Computed values

Calculations on a Ga atom (bonded to 4 O; 4.00 Å from the defect) at an O vacancy (charge 0; the missing O was bonded to 2 In and 2 Zn; nearest metals Zn at 1.5 Å, Zn at 1.9 Å, In at 1.9 Å, In at 2.4 Å and Ga at 3.5 Å) in amorphous InGaZnO4 (cooled at 270 K/ps) with LAK on r2SCAN geometries (remark: such values missed their lab check; a learned potential made the glass) yield a quadrupole coupling C_Q of ⁷¹Ga of -17.5 MHz.

With r2SCAN meta-GGA, we obtain for Pt on Al's site in GaAl7N8 [Cm] (an ordered alloy, on the 2a site with 4 N neighbours at a mean 1.90 Å) a distance from the Pt atom to its nearest neighbour, N (charge 0) of 2.11 Å, a displacement of the Pt atom from the lattice site (charge 0) of 0.06 Å, a distance from the Pt atom to its nearest neighbour, N (charge -1) of 2.09 Å, a displacement of the Pt atom from the lattice site (charge -1) of 0.33 Å, a distance from the Pt atom to its nearest neighbour, N (charge -2) of 2.09 Å and a displacement of the Pt atom from the lattice site (charge -2) of 0.48 Å.

Calculations on cation–anion codoped Pca2₁ HfO2 (V on 6.25% of cation sites, N on 3.12% of anion sites) (stress-free, one quasi-random Hf30V2O62N2 cell) with HSE06 hybrid DFT (remark: not checked against measurements) yield a mean optical permittivity of 4.55.

Calculations on the reaction HfCp(NMe2)3 → C11H22HfN3* + H* (by C-H scission; HfCp(NMe2)3 = (cyclopentadienyl)tris(dimethylamido)hafnium) at a full inhibitor layer of benzenethiol (bound by PhSH → C6H5* + S* + ½ H2; 2.0 per nm²) on bare W(110) (1.48 nm² cell) with r2SCAN+rVV10 (remark: not checked against measurements) yield a transition-state energy (relative to the separated reactants) of -0.38 eV, an activation barrier (from the adsorbed state) of 0.67 eV and a shift of the transition-state energy by the inhibitor (inhibited less uninhibited surface, each at its best site) of 2.83 eV.

With rev-vdW-DF2//r2SCAN+rVV10, we obtain for MoO2Cl2 adsorbed on Ir(111) (clean surface) (1.02 nm² cell) (remark: this method missed its lab check on desorption; the adsorbed molecule has a nearly broken bond) a molecular adsorption energy (negative if bound) of -1.79 eV.

Calculations on the reaction Si-H* + BCl3 → Si-Cl* + BHCl2 on Si0.5Ge0.5(100)-(2×1), with one H on each dimer atom (1.22 nm² cell, gas at 10 Pa) with transition-state theory on optB88-vdW//r2SCAN+rVV10 (remark: r2SCAN+rVV10 missed its lab check on sticking probabilities; one random arrangement of the alloy; with estimated vibrations) yield a log10 of the net rate per site in s⁻¹, ignoring competing reactions (150 °C) of -2.8, a log10 of the net rate per site in s⁻¹, ignoring competing reactions (250 °C) of -2.2, a log10 of the net rate per site in s⁻¹, ignoring competing reactions (350 °C) of -1.8 and a log10 of the net rate per site in s⁻¹, ignoring competing reactions (450 °C) of -1.5.

Calculations on tin on the silver sublattice at the γ_us configuration for (111) slip by 1/6[11-2] in Ag [No. 225] with PBEsol on r2SCAN geometries (remark: not checked against measurements) yield a segregation energy (on the site nearest the fault plane, negative if bound) of -0.065 eV.

With r2SCAN with half a core hole, we obtain for an O atom (neighbours Ga at 1.84 Å (which has 4 O), In at 2.17 Å (6 O), In at 2.22 Å (6 O)) in amorphous In-Ga-Zn oxide (In:Ga:Zn = 2:2:1) (defect-free, quenched sample 3, 1 eV broadening, energy scale calibrated to ZnO's measured peak) (remark: not checked against measurements; a learned potential made the glass) a peak cross-section of the O K-edge absorption (1st of 3 peaks) of 1.11 Mb, a peak cross-section of the O K-edge absorption (2nd of 3 peaks) of 0.97 Mb and a peak cross-section of the O K-edge absorption (3rd of 3 peaks) of 1.06 Mb.

Calculations on V_Ga in beta-Ga2O3 [No. 12] (charge -3, on the Ga site with 4 O at 1.84 to 1.87 Å, atom: Ga with 6 O at 1.94 to 2.01 Å, part of the defect) with r2SCAN meta-GGA yield a Bader charge of Ga (ground state) of 1.97 e.

With r2SCAN+SOC, we obtain for BaCu [No. 194] (r2SCAN structure) (remark: without dispersion, so weakly bound layers or chains may lie too far apart) a mean Fermi velocity of 4.89 ×10⁵ m/s.

With RPBE//r2SCAN+rVV10, we obtain for the reaction Si(nPr)(OMe)3 → C6H15O3Si* + H* (by C-H scission; Si(nPr)(OMe)3 = trimethoxy(propyl)silane) on clean C54-TiSi2(001) (1.57 nm² cell) (remark: not checked against measurements; the slab has a lower form) a reaction energy (from the separated reactants to the adsorbed products) of 1.07 eV.

With HSE06 hybrid DFT, we obtain for a C_Si-Cu_i pair in α-quartz SiO2 [No. 154] (charge +2, spin 1/2, about C1 symmetry, nucleus: O with 2 Si at 1.63 to 1.65 Å, 2.41 Å from the atom with the most spin) an isotropic ¹⁷O hyperfine coupling a of -14.9 MHz, an axial ¹⁷O hyperfine coupling b (A∥ = a + 2b) of -4.94 MHz, a quadrupole coupling eQVzz/h of ¹⁷O of -4.70 MHz, a field-gradient asymmetry η of 0.62, a net spin on the atom (in its Voronoi cell) of 0.025 electrons and a net s spin on the atom (in its PAW sphere) of 0.002 electrons.

With PBE0-D3(BJ)//ωB97X-D3(BJ), we obtain for the gas-phase dissociative electron attachment e⁻ + TaCl3(OtBu) → TaCl2(OtBu) + Cl⁻ (remark: not checked against measurements) a thermochemical threshold energy at 0 K of 0.85 eV.

Calculations on a free pair of neutral cobalt and zinc atoms (lowest electronic state found, relative to the separate atoms) with scalar-relativistic LDA (remark: not checked against measurements) yield an interaction energy (0.25 Å apart) of 8519.4 eV, an interaction energy (0.3 Å apart) of 5518.2 eV, an interaction energy (0.35 Å apart) of 3783.1 eV, an interaction energy (0.4 Å apart) of 2573.6 eV, an interaction energy (0.45 Å apart) of 1761.9 eV and an interaction energy (0.5 Å apart) of 1238.0 eV.

Calculations on N (interstitial) at the CSL interface between MoSi2(110) (tetragonal) and TaN(0001) (WC prototype, Ta-terminated) (most stable interstitial site, one solute atom per 0.71 nm², matched at 4:9 surface cells, rotated by 0.1°, TaN strained by 2.8% and 2.5%) with r2SCAN meta-GGA (remark: not checked against measurements; an idealized interface, with no sites tried inside the TaN) yield a segregation energy from an interstitial site in bulk MoSi2 (negative if bound) of -4.48 eV.

With transition-state theory on rev-vdW-DF2//r2SCAN+rVV10, we obtain for the reaction Co(C5H5)(CO)* → Co(C5H5)* + CO* (further dissociation; following CoCp(CO)2 → Co(C5H5)(CO)* + CO*; the grafted Co is bonded to three Ru of the surface) on clean ruthenium (0001) surface (1.01 nm² cell) (remark: not checked against measurements; a structure isn't fully relaxed; its electronic state is in doubt) a log10 of the rate constant of crossing the barrier in s⁻¹ (100 °C) of 7.7, a log10 of the rate constant of crossing the barrier in s⁻¹ (200 °C) of 8.8, a log10 of the rate constant of crossing the barrier in s⁻¹ (300 °C) of 9.6 and a log10 of the rate constant of crossing the barrier in s⁻¹ (400 °C) of 10.1.

With r2SCAN+rVV10, we obtain for a surface Al atom (bonded to 3 O, and to N of the adsorbate; 0.5 Å above the adsorbate-free surface's top heavy atom) beside the adsorbed product of the step Hf(NEtMe)4 → Hf(NEtMe)3* + NEtMe* on bare α-Al2O3(0001) (coverage 0.73 per nm²) (remark: the product may have lower forms) a shortest bond length Al-O of 1.76 Å, a longest bond length Al-O of 1.78 Å and a bond length Al-N (to the adsorbate) of 1.82 Å.

With r2SCAN ΔSCF, we obtain for an O atom (neighbours Ga at 1.79 Å (which has 4 O), In at 2.09 Å (6 O); 3.47 Å from the defect) at an O vacancy (charge +2; the missing O was bonded to 1 In, 1 Ga and 1 Zn; nearest metals In at 2.8 Å, Zn at 2.9 Å, Ga at 3.1 Å, In at 3.3 Å and Ga at 3.5 Å) in amorphous indium gallium zinc oxide with an atomic ratio of In:Ga:Zn = 2:3:1 (remark: not checked against measurements; a learned potential made the glass; includes a lasting rearrangement of the glass; without the cell's charged background, about 0.2 eV higher per unit of positive charge) a core-level O 1s binding-energy shift (relative to its element's mean in the defect-free film) of -0.40 eV.

With rev-vdW-DF2//r2SCAN+rVV10, we obtain for the reaction 1/2 Cl2(g) → Cl(surface) on clean GaAs(110) surface after uptake of 1.5 Cl atoms/nm² (1.35 nm² cell) (remark: r2SCAN+rVV10 missed its lab check on metals) a mean reaction energy (from zero up to this coverage) of -1.55 eV.

With r2SCAN+rVV10//rev-vdW-DF2, we obtain for COH(ads) → CO(ads) + H(ads) on Al-terminated γ-TiAl(110) (remark: not checked against measurements; the slab's lower magnetic state isn't used) a reaction energy (each species adsorbed separately) of -0.92 eV.

With transition-state theory with Eckart tunneling on PBE0-D3(BJ)//ωB97X-D3(BJ), we obtain for the gas-phase reaction MoOCl4 + C6H5OH → MoO(OC6H5)Cl3 + HCl (second reactant: a molecular model of a phenolic hydroxyl; surface modeled: an oxidised carbon mask, or a resist) (remark: not checked against measurements) a log10 of the rate constant in cm³ molecule⁻¹ s⁻¹ (100 °C, high-pressure limit) of -16.6, a log10 of the rate constant in cm³ molecule⁻¹ s⁻¹ (200 °C, high-pressure limit) of -16.3, a log10 of the rate constant in cm³ molecule⁻¹ s⁻¹ (300 °C, high-pressure limit) of -16.2 and a log10 of the rate constant in cm³ molecule⁻¹ s⁻¹ (400 °C, high-pressure limit) of -16.0.

With r2SCAN+SOC + Boltzmann transport, we obtain for rock-salt LuS (remark: the same calculation in r2SCAN missed its lab check; the phonons aren't converged; the mean free path is too short for Boltzmann transport to be reliable) an electron mean free path at 295 K, as ρλ over the phonon-limited resistivity of 3.42 nm and a current-weighted electron mean free path at 295 K of 3.50 nm.

With HSE06 on r2SCAN geometries, we obtain for a Ga atom (bonded to 4 O at 1.81 to 1.93 Å) in amorphous oxide of Ga and Zn in the atomic ratio 1:2 (defect-free, quenched sample 1) (remark: such values missed their lab check; a learned potential made the glass) a quadrupole coupling C_Q of ⁷¹Ga of 22.7 MHz.

Calculations on a single N-for-O substitution in an amorphous oxide with cation composition In:Ga:Zn = 2:1:1 (at an O site originally bonded to Ga at 1.86 Å, Ga at 1.90 Å, In at 2.05 Å) with r2SCAN meta-GGA (remark: a learned potential made the glass; not checked against measurements, and a related check on crystals missed; one site in one model) yield a transition level above valence band (+1/-1) of 0.81 eV.

With RPBE on rescaled r2SCAN geometries, we obtain for interstitial H in Mo2C [Pbcn] (most stable site, H next to 6 Mo and 2 C, H taken from H2 gas) (remark: not checked against measurements) a solution energy (without zero-point energy) of 0.32 eV and a solution energy (with zero-point energy from r2SCAN) of 0.32 eV.

Calculations on the gas-phase dissociative ionization e⁻ + CuCl(thf) → CuCl⁺ + THF + 2 e⁻ (thf: tetrahydrofuran) with r2SCAN-D4//ωB97X-D3(BJ) (remark: not checked against measurements) yield a thermochemical threshold energy at 0 K of 11.43 eV.

Calculations on polar orthorhombic (Pca21) Hf0.5Zr0.5O2 with Ta on 3.12% of the cation sites and N on 1.56% of the anion sites (stress-free, one quasi-random Zr16Hf15TaO63N cell, single domain, axis 1 the long one and 3 along the polarization as counted from fluorite) with r2SCAN meta-GGA (remark: not checked against measurements) yield a piezoelectric constant d33 of -1.5 pm/V, a piezoelectric constant d31 of -4.3 pm/V, a piezoelectric constant d32 of -2.3 pm/V, a piezoelectric constant d15 of -3.9 pm/V, a piezoelectric constant d24 of 7.8 pm/V and a piezoelectric constant d33,f of a clamped film (along c) of -3.40 pm/V.

With PBEsol at r2SCAN's lattice, we obtain for O_i in m-HfO2 (charge +2, C1 symmetry, atom: the defect's O, with 2 O and 2 Hf as neighbours) a single-atom (Einstein) wavenumber (stiffest axis, with all other atoms held) of 593 cm-1.

With r2SCAN ΔSCF on r2SCAN+rVV10 geometries, we obtain for a Br atom (bonded to Br, and to N of the surface; accepting an H bond from N) of intact adsorbed Br2 on β-Si3N4(0001) surface with 6.0 NH2 and 6.0 NH groups per nm² (coverage 0.67 per nm²) (remark: not checked against measurements) an initial-state part of the Br 3d5/2 shift (relative to Br bonded to Br in gaseous Br2) of -1.57 eV.

Calculations on a vacancy of O in MgO [Fm-3m] (charge +1, spin 1/2, about Oh symmetry, nucleus: O with 6 Mg at 2.08 to 2.14 Å, 2.08 Å from the atom with the most spin, mean of 12 alike) with HSE06 hybrid DFT yield a principal ¹⁷O hyperfine value (smallest in size) of -11.0 MHz, a principal ¹⁷O hyperfine value (middle in size) of -11.0 MHz, a principal ¹⁷O hyperfine value (largest in size) of -19.7 MHz and a core-polarization part of the isotropic ¹⁷O hyperfine coupling of 2.07 MHz.

With GGA-PBEsol, we obtain for Mo on Sn's site in rutile SnO2 [P42/mnm] (charge +2) an on-site force constant of Mo (softest direction) of 22.7 eV/Å², an on-site force constant of Mo (intermediate direction) of 26.1 eV/Å² and an on-site force constant of Mo (stiffest direction) of 36.8 eV/Å².

With CCSD(T)//ωB97X-D3(BJ), we obtain for dissociative electron ionisation of an isolated CHI molecule into CH⁺, atomic iodine and 2 outgoing electrons (remark: a ground state's spin is unsure; spin-contaminated) a thermochemical threshold energy at 0 K of 13.22 eV.